Calculated properties

At the r2SCAN+rVV10 level, a regular Si-O bond near the interface of SiO2 on Si(001) (0.7 Å into the amorphous SiO2 from interface 1, total charge 0, reaction: among the atoms of Si-O + HCl, a step that breaks Cl-H and forms Si-Cl and O-H) (remark: one path at one site in one model; a more direct path may be much lower; not checked against measurements) shows a ΔE_TS vs. neutral site + HCl(g) of 1.19 eV.
According to r2SCAN+rVV10, an O vacancy near the SiO2/Si0.75Ge0.25(001) interface, with Si0.75Ge0.25 strained to Si (5.7 Å into the amorphous SiO2 from interface 1, total charge 0, reaction: Si-Si + HCl → Si-Cl + H-Si) (remark: one path at one site in one model; an end point may not be fully relaxed; may include a change elsewhere in the stack; more than one step, with one saddle converged; not checked against measurements) has a ΔE_TS vs. neutral site + HCl(g) of 1.10 eV.